DFT results

MnTiS4 [P2/m]; HSE06; calculated smallest direct band-gap energy Eg,dir: 0.79 eV
KCuAm2S4 [Cmcm]; r2SCAN; magnetic moment per atom: 1.50 Bohr magnetons per atom
K2PrI5 [Pnma]; r2SCAN+rVV10; ΔEf: -1.71 eV atom⁻¹
Hf2AgZn [P4mm]; r2SCAN; bare intraband plasma frequency ħω_p: 3.68 eV; minimum principal-axis bare plasma energy ħω_p,min: 3.30 eV; lowest volume plasmon energy Ep: 13.85 eV; solar absorptance of an opaque sample: 42 %; daylight transmittance of a 10 nm film: 18 %; spectral width of the indefinite-permittivity range: 0.00 eV
Y2Ru3Al [P63/mmc]; r2SCAN; Y local moment: -0.11 μB; Ru local moment: 0.86 μB; Al local moment: -0.03 μB
C8H12FNO4S [P-1]; r2SCAN+rVV10; ΔEf: -0.43 eV atom⁻¹
Li2CrO2F [P-3m1]; r2SCAN+U shifted to the HSE06 gap; RI (long-wavelength limit): 1.83; electronic part of the relative permittivity (εel): 3.36; refractive index at a wavelength of 589 nm: 1.86; zero-frequency electronic birefringence Δn(0): 0.113; birefringence at 589 nm: 0.125; Abbe coefficient: 39
Ba6O3NF2 [C2/m]; r2SCAN; CIELAB lightness L*: 34; CIELAB a*: -1; CIELAB b*: -5; C*: 5
C30H28Co2N6O10 [P-1]; r2SCAN+rVV10; modulus of elasticity in shear: 10.1 GPa; elastic modulus (E): 26.8 GPa; Poisson ratio: 0.33; theoretical density: 1.77 g/cm^3; bulk modulus under hydrostatic loading: 22.1 GPa; Ranganathan–Ostoja-Starzewski anisotropy index: 4.5
Cu2NpI6 [C2/m]; r2SCAN+U+rVV10; principal EFG component Vzz at the Cu site: 0.99 ×10²¹ V/m²; EFG asymmetry parameter η at the Cu site: 0.22; abs(CQ) for Cu: 5.26 MHz; highest NQR transition frequency for Cu: 2.65 MHz
K4La3PuO8 [R-3m]; r2SCAN+U; occupation n_3p per K atom: 5.9; centre of gravity of the occupied K 3p states with respect to the top of the valence band: -14.73 eV; occupation n_5d per La atom: 1.2; centre of gravity of the occupied La 5d states with respect to the top of the valence band: -3.77 eV; occupation n_4f per La atom: 0.2; centre of gravity of the occupied La 4f states with respect to the top of the valence band: -2.95 eV
YSc2Ni4Si4 [Immm]; r2SCAN; average Bader volume per Y atom: 14.4 Å³; average Bader volume per Sc atom: 10.1 Å³; average Bader volume per Ni atom: 14.1 Å³; average Bader volume per Si atom: 17.4 Å³
NaTiNbSe4 [Cm]; r2SCAN; average Bader volume per Na atom: 9.8 Å³; average Bader volume per Ti atom: 10.1 Å³; average Bader volume per Nb atom: 14.0 Å³; average Bader volume per Se atom: 32.6 Å³
Ca2TiPt7P3 [I-4m2]; r2SCAN; ε2^inter(3 eV): 15; ε2^inter(5 eV): 6.9
NaCl-type dysprosium antimonide; HSE06 (remark: 4f levels left out); calculated energy band gap: 0.00 eV
RbNaPbF6 [P312]; r2SCAN; VB1–VB2 splitting: 0.00 eV
rubidium copper trichloride [C2/c]; r2SCAN+U; magnetic moment per atom: 0.00 Bohr magnetons per atom
HfNiPd2 [P4/mmm]; r2SCAN; occupation n_5d per Hf atom: 2.9; occupied Hf 5d band centre relative to EF: -4.13 eV; occupation n_3d per Ni atom: 8.9; occupied Ni 3d band centre relative to EF: -2.38 eV; occupation n_4d per Pd atom: 9.2; occupied Pd 4d band centre relative to EF: -4.55 eV
Li5CrBr4Cl4 [Cmmm]; r2SCAN+U shifted to the HSE06 gap; a-axis refractive index at 589 nm: 1.94; nb(589 nm): 1.86; refractive index for 589 nm light polarised parallel to the c-axis: 1.93
NiPdGe [P-62m]; r2SCAN; real part of the dielectric function at 633 nm: -0.93; imaginary part of the dielectric constant at a wavelength of 633 nm: 20
Ag2In2SiS6 [Cc]; r2SCAN; occupation n_3p per S atom: 4.7; centre of gravity of the occupied S 3p states with respect to the top of the valence band: -2.75 eV
Ca2TlN [Cmcm]; r2SCAN; calcium 3d density of states at the Fermi energy per eV per calcium atom: 0.14; thallium 6s density of states at the Fermi energy per eV per thallium atom: 0.029; thallium 6p density of states at the Fermi energy per eV per thallium atom: 0.70; nitrogen 2p density of states at the Fermi energy per eV per nitrogen atom: 0.13
NaTl2In3Cl6 [C2/m]; r2SCAN+rVV10; average partial charge on sodium by Bader partitioning: 0.88 e; average partial charge on thallium by Bader partitioning: 0.70 e; average partial charge on indium by Bader partitioning: 0.76 e; average partial charge on chlorine by Bader partitioning: -0.76 e
Nd2Mn3Cu9P7 [P-6]; r2SCAN; ΔEf: -0.57 eV atom⁻¹